When a Ta atom (in Cl3HTa; bonded to H and 3 Cl, and to 2 O of the surface) of the adsorbed product of the step O-TaCl4* + SiH4 → O-TaHCl3* + SiH3Cl (earlier: TaCl5 binds at O-H and loses Cl as HCl) on α-cristobalite SiO2(101) surface with 4.9 single silanol groups per nm² (θ = 0.61 nm⁻²) is calculated with PBEsol ΔSCF on r2SCAN+rVV10 geometries (remark: its lab check passed, but had no case like this; its calibration, in a metal, may not carry over; the product may have lower forms; less sure for a transition metal in a compound), the tantalum 4f7/2 ionisation energy referred to the adsorbate-free surface's vacuum level after calibration against a single measured line is 32.05 eV.